Calculations on SrAgScSe3 [P21/m] with r²SCAN yield a bulk modulus K of 50 GPa. Calculations on LaFeNi$_2$ [P6$_3$/mmc] with r²SCAN yield a CIELAB lightness L* of 80, an a* of -4, a CIELAB b* (+ yellow, − blue) of 3 and a colour coordinate C* (CIELAB) of 5.